DFT results

Zn8Cu16LaGe7S31Cl (space group Cm) by B3LYP → net moment 0.0 μB/atom
(11-22)-oriented Ta7N9 surface (space group P321) by r2SCAN → surface energy 2.1 J/m2
ordered Cs0.5K1.5SnCl4 (space group P1) by r2SCAN+rVV10 → bulk modulus 16 GPa
Ta3C2N (space group Immm) by r2SCAN → bulk modulus 332 GPa